Compound	Space group	Functional	Remark	Energy of mixing from LuF3 and ScF3 in the P-3m1 structure [meV/atom]
rhombohedral F9LuSc2	R-3, #148	optB88-vdW	doubtful: it includes the strain energy of another functional's geometry	3.147